| compound | symmetry | theory | result |
|---|---|---|---|
| monoclinic AlBaGaO₄ | No. 5 | r²SCAN | 5p-projected electron count per Ba site in the occupied bands 5.9; barium 5p band centre (filled states only, valence band top at zero) -10.28 eV; 4s-projected electron count per Ga site in the occupied bands 0.5; gallium 4s band centre (filled states only, valence band top at zero) -5.08 eV; 4p-projected electron count per Ga site in the occupied bands 0.8; gallium 4p band centre (filled states only, valence band top at zero) -2.85 eV |
| monoclinic GeSc₄Se₂Te | No. 10 | r²SCAN | reflectance at 450 nm 31 %; reflectance at 550 nm 37 %; reflectance at 633 nm 37 %; reflectance at 650 nm 37 % |
| Th4AsSe2S | P2/m | r²SCAN+rVV10 | heat of formation -1.8 eV/atom |
| NiTcF6 | R-3 | r²SCAN+U | energy above the ground-state hull 0.0 meV/atom; mass density 4.44 g/cc |
| monoclinic CaGeZn₁₁ | No. 12 | r²SCAN | heat of formation -0.1 eV/atom |
| triclinic C₁₈H₁₆MnN₅O₄ | No. 2 | r²SCAN+rVV10 | average Bader volume of Mn 8.2 Å^3; average Bader volume of C 9.4 Å^3; average Bader volume of O 14.2 Å^3; average Bader volume of N 13.7 Å^3; average Bader volume of H 6.1 Å^3 |
| Sc2RuGa | P4/mmm | r²SCAN | CIE 1976 lightness 76; CIE 1976 a* coordinate -1; color parameter b* 3; C*_ab 3 |
| hexagonal Si₃Sr₂Zn₆ | No. 189 | r²SCAN | σ_abs/V for a small spherical nanoparticle in water at λ = 400–700 nm 8.0 μm²/μm³; σ_abs/V for a small spherical nanoparticle in water at λ = 700–1350 nm 4.4 μm²/μm³ |
| monoclinic Mg₂O₇V₂ | No. 12 | r²SCAN | m_h* (13° from a) 1.5 m₀; effective mass of holes at 13° to the ab-plane normal 3.9 m₀; b-axis hole mass m_h,b 7.1 m₀ |
| Ni3B | I-4 | r²SCAN | bulk modulus B 262 GPa |
| SrCaSi | F-43m | r²SCAN shifted to the HSE06 gap | static index of refraction (electronic only) 3.15; ε_∞ 9.91; index of refraction at 589 nm 3.28; threshold energy for direct absorption of 1 per micrometer 0.92 eV; computed absorption onset relative to the band gap 0.00 eV; threshold energy for direct absorption of 10 per micrometer 1.38 eV |
| ErMo2Al4 | I4/mmm | r²SCAN | volume 17 Å³ per atom |
| tetragonal B₂Ru₅Ta₂Zn | No. 127 | r²SCAN | real part of the relative permittivity at 633 nm 16; ε_2 at 633 nm 25 |
| AgGaSn | Cm | r²SCAN | elastic constant C44 17.9 GPa; elastic constant C55 24.2 GPa; elastic constant C66 18.6 GPa; elastic constant C15 5.6 GPa; elastic constant C25 -2.8 GPa; elastic constant C35 9.0 GPa |
| CsTiW2O8 | C2/m | r²SCAN+U | magnetization M 0.0 μB per atom |
| rhombohedral ordered K₀.₈Na₀.₂I | No. 166 | r²SCAN+rVV10 | energy separation between the two highest valence bands 0.00 eV |
| orthorhombic BrO₃SeY | No. 62 | r²SCAN | energy separation between the two highest valence bands 0.00 eV |
| orthorhombic Cs₃S₄V | No. 62 | r²SCAN+rVV10 | n-type DOS effective mass 2.7 m₀; conduction band effective density of states N_c at 300 K 1.1e+20 cm⁻³; spacing of the two lowest CBs 0.02 eV; hole eff. mass 13 m₀; valence band DOS mass 14 m₀; effective DOS N_v (T = 300 K) 1.3e+21 cm⁻³ |
| tetragonal Co₂FeGa | No. 123 | r²SCAN | elastic shear modulus 101 GPa; tensile modulus 260 GPa; lateral contraction ratio ν 0.28; mass density 8.80 g/cc; bulk modulus −V(∂P/∂V) 197 GPa; universal anisotropy index A^U 1.1 |
| monoclinic MnO₈P₂Ti | No. 11 | HSE | computed VBM–CBM gap 2.9 eV |
| triclinic Cu₆La₄MnS₁₀ | No. 2 | r²SCAN | maximum sphere-projected spin moment 4.34 μB |
| monoclinic P₂SZr₆ | No. 12 | r²SCAN | real part of the relative permittivity at 633 nm 0.81; ε_2 at 633 nm 19 |
| tetragonal GdSn₂Zn | No. 129 | r²SCAN | magnetization M 0.0 μB per atom |
| cubic AuLi₃ | No. 225 | r²SCAN | bulk modulus B 36 GPa |